DFT results

MoFe₂Rh (I4/mmm, no. 139)
functional: MACE-MPA-0 (machine-learned potential)
enthalpy of formation: 0.05 eV/atom

Ba₄Te₃O (Pm3̄m, no. 221)
functional: HSE12
calculated minimum direct energy gap: 2.162 eV
m_h* (harmonic average over directions): 1.226 mₑ

VPtAl (F4̄3m, no. 216), at the lattice parameters of TaPtAl
functional: hybrid DFT (HSE06)
remark: doubtful
calculated E_gap: 0.77 eV

TlCdInI6 (P312)
functional: hybrid DFT (HSE06)
calculated E_gap: 2.26 eV

Ni₂Ga₂Ge (C2/m, no. 12)
functional: DFT (PBEsol)
mean density of states in a window of roughly ±0.4 eV centred on E_F: 0.306 states/eV per atom

Na2HgSe2 (I4/mmm)
functional: hybrid DFT (HSE06)
calculated minimum direct energy gap: 2.341 eV

Mg₃Ru (P6₃/mmc, no. 194)
functional: MACE-MPA-0 (machine-learned potential)
enthalpy of formation: 0.00 eV/atom

RuCo₃Al₄ (P4/mmm, no. 123)
functional: PET-OMat-S (machine-learned potential)
enthalpy of formation: -0.61 eV/atom